DFT results

With hybrid DFT (HSE06), we obtain for the Hf₂TaNbGe₂(100) surface (Immm, orthorhombic) (5.7 Å thick film) a computed band gap of 0.00 eV.
With DFT (PBEsol), we obtain for Si on the P site (Si_P) in KMoPO₅Cl (P4/nmm, tetragonal) (substituted fraction x = 1/4) a computed widest gap near the Fermi level of 2.081 eV and a computed gap between filled and empty levels of 0.000 eV.
With rVV10, we obtain for Ta₅CdS₁₂ (P31m, trigonal) (mid pair) (remark: doubtful: the cells may differ in a second way, such as a distortion that only some of them made, so their differences needn't come from the stated change) an interaction energy of the pair (negative for attraction) of -0.991 eV.
Calculations on Sn₅Ge₁₁ (Pm, monoclinic) with hybrid DFT (HSE06) yield a computed gap between filled and empty levels of 0.072 eV.
With HSE06+D3, we obtain for a nanosheet of LuH₂Br (R3̄m, rhombohedral) (2-layer-thick film) an ionization potential of 5.21 eV.
Calculations on As on the vanadium site (As_V) in tetragonal scheelite BiVO₄ (substituted fraction x = 1/4) with hybrid DFT (HSE06) yield a computed widest gap near the Fermi level of 3.336 eV and a computed gap between filled and empty levels of 3.336 eV.
Calculations on the CsTlCu₂Cl₄(010) surface (I222, orthorhombic) (4.0 Å thick film) with DFT (PBEsol) yield a surface energy of 0.12 J/m².
Calculations on a neutral Al antisite on the I site (Al_I) (next to 5 La) in La₃Al₂I₂ (P1̄, triclinic) (supercell of 28 atoms) with DFT (r2SCAN) yield a density of states within about 0.4 eV of the Fermi level of 0.682 states/eV per atom.
Calculations on Co₅NiB₂ (C2, monoclinic) with PET-OMat-S (machine-learned potential) yield a volume of 9.3 Å³ per atom.
Calculations on double perovskite Sc₂MnNiO₆ with hybrid DFT (HSE06) (remark: not the ground state) yield a net magnetic moment of 0.50 μB per atom.
Calculations on the RbMgSbBr₆(112̄0) surface (P312, trigonal) (10.6 Å thick film) with HSEsol yield a computed band gap of 3.62 eV.
Calculations on the PtPdNi₂(112̄0) surface (R3̄m, rhombohedral) (4.0 Å thick film) with DFT (r2SCAN) yield a surface energy of 2.10 J/m².